Computed values

rev-vdW-DF2 on r2SCAN+rVV10 geometries gives the reaction Ge-O + HF → Ge-F + H-O of one molecule with one Ge-O bond in amorphous GeO2 (lowest found in a search over such bonds) (remark: the same calculation in r2SCAN+rVV10 missed its lab check on reaction energies; a learned potential made the glass) a product-state energy with the free molecule plus empty glass as the zero of energy (negative = more stable) of -0.89 eV.
rev-vdW-DF2//r2SCAN+rVV10 predicts that AlCl3 on InP(100)-(2×2) whose top layer is P dimers, each capped by one H (intact molecule, surface coverage 0.72 nm^-2) (remark: not checked against measurements) has an adsorption energy relative to ½ Al$_2$Cl$_6$ of -1.01 eV.
DFT (PBEsol) predicts that the Si adatom on the Si-terminated (011) surface of MnP-type NiSi (ideal cut, lowest-energy termination) (remark: not checked against measurements) has an effective formation energy, measured from the perfectly stoichiometric bulk crystal at 300 °C of 0.15 eV.
harmonic transition-state theory on optB88-vdW//rev-vdW-DF2 gives the elementary step HCN* + * → CH* + N* on tetragonal WSi$_2$(112) with Si termination (remark: the same calculation in rev-vdW-DF2 missed its lab check on barriers; the surface itself rearranges) a log10(k$_f$/s⁻¹) at 200 °C of 4.0, a log10(k$_f$/s⁻¹) at 300 °C of 5.7, a log10(k$_f$/s⁻¹) at 400 °C of 6.8, a log10 of the backward rate constant in site⁻¹ s⁻¹ at 300 °C and unit coverages of -3.8 and a base-10 logarithm of the reactive sticking coefficient at 300 °C of 0.0.
ωB97M-V//PBE0-D3(BJ) predicts that the gas-phase reaction SiEt4 → SiEt3 + Et has a bond dissociation enthalpy at 298 K of 376.9 kJ mol⁻¹, a reaction Gibbs free energy at 298 K and 1 bar of 314 kJ mol⁻¹, a reaction Gibbs free energy at 500 K and 1 bar of 271 kJ mol⁻¹ and a reaction Gibbs free energy at 700 K and 1 bar of 228 kJ mol⁻¹.
DD-RSH-CAM gives interstitial Cu ($\mathrm{Cu_{i}}$) in cubic GaAs (remark: a lower state may be missing; this method missed its lab check) a highest stable charge q of 1 e and a lowest stable net charge of 0.00 e.
r2SCAN-D4//ωB97X-D3(BJ) gives the gas-phase dissociative electron attachment e⁻ + c-C5HF7 → C5F7⁻ (SMILES FC1=[C]C(F)(F)C(F)(F)C1(F)F) + H (parent molecule: 1,3,3,4,4,5,5-heptafluorocyclopentene) (remark: not checked against measurements) a reaction threshold energy from thermochemistry at 0 K of 1.62 eV.
LAK on r2SCAN geometries predicts that a Ga atom (bonded to 5 O; 3.24 Å from the defect) at interstitial H (charge -1; as a hydroxyl; nearest metals Ga at 2.4 Å, Ga at 2.4 Å, Ga at 2.5 Å, Ga at 2.8 Å and Ga at 3.2 Å) in amorphous Ga$_2$O$_3$ (a-Ga$_2$O$_3$) (remark: such values missed their lab check; a learned potential made the glass; metals trap two of the electrons, and in HSE06 such forms are almost never as stable as charge +1; includes a lasting rearrangement of the glass) has a ⁷¹Ga quadrupole coupling constant (C_Q) of 19.1 MHz.
detailed balance with unit sticking on rev-vdW-DF2 predicts that CH$_3$F adsorbed on the Cu (111) facet (remark: this method missed its lab check on binding energies) has a log10 k$_{des}$(200 °C) in s⁻¹ of 12.6, a log10 k$_{des}$(300 °C) in s⁻¹ of 12.7 and a log10 k$_{des}$(400 °C) in s⁻¹ of 12.8.
LAK on r2SCAN geometries predicts that an In atom (bonded to 6 O at 2.13 to 2.24 Å) in amorphous In-Ga-Zn-O (In:Ga:Zn = 3:1:2) (defect-free, quenched sample 2) (remark: such values missed their lab check, which had only other elements; a learned potential made the glass) has a ¹¹⁵In quadrupolar coupling constant C_Q of 60 MHz.
a collision-limit estimate on ωB97M(2)//PBE0-D3(BJ) with Lindemann falloff gives the gas-phase reaction Si(CH3)3(N(CH3)2) → Si(CH3)3(NCH3) + CH3 (remark: not checked against measurements) a decadic logarithm of the maximum rate coefficient in s⁻¹ at 300 °C in 100 Pa of N$_2$ of -12.9.
ωB97M-V//ωB97X-D3(BJ) predicts that the gas-phase dissociation MoO(NMe2)⁻ → Mo(NMe2) + O⁻ (remark: not checked against measurements; unsure, as CCSD(T) disagrees) has a dissociation energy at 0 K of 5.93 eV.
ωB97M-V//ωB97X-D3(BJ) gives the gas-phase dissociation AsH(NHMe)2 → As(NHMe)2 + H (remark: not checked against measurements) a ΔE$_{diss}$(0 K) of 2.92 eV.
r2SCAN meta-GGA predicts that C on Si's site next to interstitial O in α-quartz SiO2 (P3221) (charge 0, C1 symmetry, local vibrational mode: the 5th highest of 5, in a phonon gap) (remark: may lie within the host's longitudinal optical band) has a mode kinetic energy fraction on the defect C of 0.05 and a fractional contribution to the mode's kinetic energy from the smaller contributor of 2 oxygen atoms 1.38 Å from the defect's carbon of 0.03.
RPBE//rev-vdW-DF2 predicts that atomic I adlayer on Al/Ir-terminated IrAl(110) (1.02 nm² cell) (remark: not checked against measurements) has an adlayer formation energy per adsorbate at 6.8/nm², with gas-phase I2 as the reference state of -0.88 eV, an adlayer formation energy per adsorbate at 7.8/nm², with gas-phase I2 as the reference state of -0.69 eV and an adlayer formation energy per adsorbate at 8.8/nm², with gas-phase I2 as the reference state of -0.40 eV.
r2SCAN meta-GGA predicts that an O atom (bonded to 1 In and 2 Ga at 1.81 to 2.17 Å) in amorphous In-Ga-O with In:Ga = 1:2 (defect-free, quenched sample 2) (remark: such values missed their lab check; a learned potential made the glass) has a ¹⁷O quadrupole coupling constant (C_Q) of 5.73 MHz and a quadrupolar asymmetry parameter η$_Q$ of 0.70.
r2SCAN+rVV10 predicts that Al adatom on free-standing 1L 1H-WS$_2$ with a V_W + 3V_S defect complex of adjacent sites, cut from the upper face (where it lands from above) has a net Bader charge of Al of 1.97 e, a Hirshfeld magnetic moment of Al of 0.06 μ_B, a total spin moment of the cell of 1 μ_B, a d$_{min}$(Al–S) of 2.27 Å and a d$_{min}$(Al–W) of 2.71 Å.
LAK on r2SCAN geometries predicts that a Ga atom (neighbours O at 1.76, 1.83, 1.85 and 1.90 Å; nearest metal Ga at 2.97 Å; 4.24 Å from the defect) at an O vacancy (charge +1; the missing O was bonded to 1 In and 2 Ga; nearest metals Ga at 2.1 Å, In at 2.1 Å, Ga at 2.6 Å, Ga at 2.9 Å and Ga at 3.4 Å) in amorphous In-Ga oxide (In:Ga = 1:5) (remark: not checked against measurements; a learned potential made the glass; it may ionize in a larger cell; the isotropic part lacks core polarization; this form is never the stable one in HSE06) has an isotropic hyperfine coupling a$_{iso}$ of gallium-69 of 149 MHz, a principal hyperfine parameter A$_{ii}$(⁶⁹Ga), smallest by absolute value of 144 MHz, a ⁶⁹Ga hyperfine coupling A$_{yy}$ (intermediate-magnitude principal value) of 144 MHz and a largest-magnitude principal value of the ⁶⁹Ga hyperfine tensor of 160 MHz.
PBEsol on r2SCAN geometries predicts that an additional copper atom in the amorphous HfO$_2$ matrix (charge +1, Fermi level at mid-gap, mean over cells' lowest sites) (remark: not checked against measurements; a learned potential made the glass; the glass settled further in some cells) has a dissolution energy relative to bulk Cu of 0.84 eV and an E$_{sol}$ vs. isolated Cu atom of -3.24 eV.
r2SCAN meta-GGA predicts that Nb migration by the vacancy mechanism in hcp Ru (P63/mmc) (path: the lowest for long-range travel, on Ru's site, paired with a vacancy of Ru) has a migration energy of 2.45 eV.
HISS predicts that an O vacancy in amorphous In-Ga oxide (In:Ga = 3:1) (mean over sites) (remark: a learned potential made the glass; not checked against measurements) has an E$_a$,min (single vacancy hop, q = +2) of 0.50 eV.
ωB97X-D3(BJ) gives gaseous SeF4⁺ (doublet, cation of: selenium tetrafluoride) a Hirshfeld charge of the selenium atom of 0.98 e, a Hirshfeld q$_{min}$(F) of 0.00 e, a most positive Hirshfeld charge on a single F atom of 0.01 e, a Hirshfeld spin population on the Se atom of 0.36, a lowest Hirshfeld spin population among the fluorine atoms of 0.03 and a maximum Hirshfeld N$_α$ − N$_β$ on one F atom of 0.29.
RPBE on rescaled rev-vdW-DF2 geometries predicts that Pt in place of one Ni atom 0.7 Å below the Si-terminated NiSi2(111) surface (remark: the same calculation in rev-vdW-DF2 missed its lab check on pure metals) has an incorporation energy of Pt in place of Ni with respect to crystalline Pt and ferromagnetic crystalline Ni of -0.24 eV and an energy of segregation from the corresponding site 3.8 Å deep to this site (negative if favorable) of -0.11 eV.
HSEsol predicts that interstitial H in Cu2O (Pn-3m) (in its lowest form at each charge) (remark: not checked against measurements) has a charge-state +1 relaxation volume, Fermi level pinned to the valence band edge of 6.2 Å3, a relaxation volume for q = +1, E$_F$ at the CBM of 9.9 Å3, a lowest (most negative or least positive) strain derivative of the formation energy among defect orientations, (001) biaxial tension, charge state +1, Fermi level at the valence band maximum of -37 meV/%, a (dE_f/dε_∥)_max over orientations, (001) biaxial strain, tension positive, q = +1, E$_F$ = E$_{VBM}$ of 0 meV/%, a lowest slope of formation energy vs. tensile strain among defect orientations, uniaxial stress along [110], charge +1, Fermi level at the valence band maximum of -16 meV/% and a maximum strain derivative of the defect formation energy over orientations, uniaxial tension along [110], charge state +1, Fermi level at the VBM of 2 meV/%.